## monoclinic AlB$_3$P$_4$ [C2/m, No. 12]
PBE+D3(BJ) results
density of states within about 0.4 eV of the Fermi level: 0.142 states/eV per atom

## orthorhombic Ti$_2$NbVO$_8$ [Cmm2, No. 35], at 3 GPa
PBEsol results
density of states within about 0.4 eV of the Fermi level: 0.391 states/eV per atom
spin polarisation near the Fermi level: 73.03 %
largest spin moment on one atom: 1.130 μB

## orthorhombic Ni$_3$C [Pnma, No. 62], +3.6% uniaxial strain along [001]
r²SCAN results
density of states within about 0.4 eV of the Fermi level: 0.665 states/eV per atom
energy relative to the unstrained cell: 7.800 meV/atom
uniaxial stress, positive in tension: 7.748 GPa

## monoclinic CoNi$_3$Si$_8$ [C2/m, No. 12], +1.5% uniaxial strain along [010], other dimensions held
PBEsol results
density of states within about 0.4 eV of the Fermi level: 0.201 states/eV per atom
energy relative to the unstrained cell: 2.299 meV/atom
uniaxial stress, positive in tension: 3.969 GPa

## Ni3Ti-type HfPd$_3$
r²SCAN results
density of states within about 0.4 eV of the Fermi level: 0.145 states/eV per atom

## monoclinic WAl$_4$ [Cm, No. 8]
PBEsol results
density of states within about 0.4 eV of the Fermi level: 0.282 states/eV per atom

## trigonal Ag$_9$InGaBi [P3m1, No. 156]
PBE results
density of states within about 0.4 eV of the Fermi level: 0.333 states/eV per atom

## TaAl5C4Si2 [P-3m1]
PBE results
density of states within about 0.4 eV of the Fermi level: 0.241 states/eV per atom

## orthorhombic ordered Hf$_{0.5}$Zr$_{0.5}$NbO$_4$ [Amm2, No. 38], -1% biaxial strain in the (001) plane
r²SCAN results
remark: doubtful: the average over energy may be far from the value at the Fermi level itself, and can even change the other way
density of states within about 0.4 eV of the Fermi level: 0.577 states/eV per atom

## hexagonal ordered VW$_{0.5}$Mo$_{0.5}$Te$_4$ [P-6m2, No. 187]
LDA+U results
density of states within about 0.4 eV of the Fermi level: 0.385 states/eV per atom
spin polarisation near the Fermi level: 13.69 %
largest spin moment on one atom: 1.821 μB

## monoclinic ordered Ta$_{0.25}$Nb$_{0.75}$S$_2$ [P2/m, No. 10], +0.75% biaxial strain in the (001) plane
PBE results
density of states within about 0.4 eV of the Fermi level: 0.564 states/eV per atom
energy relative to the unstrained cell: 1.163 meV/atom
mean in-plane stress, positive in tension: 1.236 GPa

## NbSiC2 [P3m1], +2.4% uniaxial strain along [0001], other dimensions held
MS2 results
density of states within about 0.4 eV of the Fermi level: 0.216 states/eV per atom

## HfSiC2 [P3m1]
SCAN results
density of states within about 0.4 eV of the Fermi level: 0.336 states/eV per atom

## ZrTa5C6 [P-3m1]
PBEsol results
density of states within about 0.4 eV of the Fermi level: 0.305 states/eV per atom

## Ruddlesden–Popper Sr$_3$V$_2$O$_7$, +1% uniaxial strain along [001]
rSCAN results
density of states within about 0.4 eV of the Fermi level: 0.306 states/eV per atom

## GaVC₂ [No. 156], (0001) biaxial strain, ε = -1%
PBEsol results
remark: doubtful: the average over energy may be far from the value at the Fermi level itself, and can even change the other way
density of states within about 0.4 eV of the Fermi level: 0.353 states/eV per atom

## tetragonal Li$_2$Pb$_5$ [P4/mbm, No. 127]
r²SCAN results
remark: doubtful: the k-mesh, or the interpolation on it, may be too coarse
density of states within about 0.4 eV of the Fermi level: 0.383 states/eV per atom

## monoclinic NbVWS$_8$ [Cm, No. 8], at 3 GPa
rev-vdW-DF2 results
density of states within about 0.4 eV of the Fermi level: 0.291 states/eV per atom

## hexagonal Zr$_3$AlC$_2$ [P6$_3$/mmc, No. 194], on the lattice of Ti3AlC2
PBEsol results
density of states within about 0.4 eV of the Fermi level: 0.432 states/eV per atom

## hexagonal HfWN$_2$ [P-6, No. 174]
AM05 results
density of states within about 0.4 eV of the Fermi level: 0.157 states/eV per atom

## orthorhombic Ti$_2$TaCo$_6$Al$_3$ [Pmm2, No. 25], +1.5% biaxial strain in the (001) plane
PBEsol results
density of states within about 0.4 eV of the Fermi level: 0.753 states/eV per atom
spin polarisation near the Fermi level: 0.10 %
largest spin moment on one atom: 0.341 μB
energy relative to the unstrained cell: 4.411 meV/atom
mean in-plane stress, positive in tension: 3.398 GPa

## TaNb3Co8 [R3m]
r²SCAN results
density of states within about 0.4 eV of the Fermi level: 1.381 states/eV per atom

## trigonal In$_2$Al$_4$N$_3$Sb$_3$ [P3m1, No. 156], on the lattice of Ga2Al4N3Sb3
LDA results
density of states within about 0.4 eV of the Fermi level: 0.275 states/eV per atom

## PbZrCl6 [Pmma]
rVV10 results
remark: doubtful
density of states within about 0.4 eV of the Fermi level: 0.323 states/eV per atom

## tetragonal NaMnVF$_6$ [P4$_2$nm, No. 102], +0.5% biaxial strain in the (001) plane
PBEsol results
density of states within about 0.4 eV of the Fermi level: 0.459 states/eV per atom
spin polarisation near the Fermi level: 100 %
largest spin moment on one atom: 4.419 μB
energy relative to the unstrained cell: 0.082 meV/atom
mean in-plane stress, positive in tension: 0.526 GPa

## trigonal GeSiCSn [P3m1, No. 156]
LDA results
density of states within about 0.4 eV of the Fermi level: 0.301 states/eV per atom

## trigonal Bi$_3$Sb$_3$Se$_4$S$_2$ [P3m1, No. 156]
rev-vdW-DF2 results
density of states within about 0.4 eV of the Fermi level: 0.167 states/eV per atom

## monoclinic TiMoSe$_2$Te$_2$ [Pm, No. 6]
r²SCAN+rVV10 results
density of states within about 0.4 eV of the Fermi level: 0.585 states/eV per atom

## monoclinic CoNiGeSi [Pm, No. 6], +2% biaxial strain in the (001) plane
LDA results
density of states within about 0.4 eV of the Fermi level: 0.406 states/eV per atom
energy relative to the unstrained cell: 8.837 meV/atom
mean in-plane stress, positive in tension: 5.705 GPa

## cubic CuCr$_2$S$_4$ [Fd-3m, No. 227]
PBEsol results
density of states within about 0.4 eV of the Fermi level: 0.386 states/eV per atom
spin polarisation near the Fermi level: 81.28 %
largest spin moment on one atom: 2.600 μB

## monoclinic Ta$_3$WSi$_2$ [C2, No. 5], +1.2% shear strain between [001] and [010]
r²SCAN results
density of states within about 0.4 eV of the Fermi level: 0.574 states/eV per atom
energy relative to the unstrained cell: 0.892 meV/atom
shear stress: 1.517 GPa

## MnFe2Co4Ni5 [Pmmm], at 12 GPa
AM05 results
density of states within about 0.4 eV of the Fermi level: 1.083 states/eV per atom
spin polarisation near the Fermi level: -6.54 %
largest spin moment on one atom: 2.611 μB